Calculated properties

Formula, System, Method, Remark, Energy of mixing from MnPtS4 and MnPtSe4 as such sheets [meV/atom]
MnPtSeS3, free-standing 2D crystal, MACE-MPA-0 (machine-learned potential), -, -1.045
MnPtSe3S, free-standing 2D crystal, DFT (LDA), doubtful: it includes the strain energy of another functional's geometry, -0.903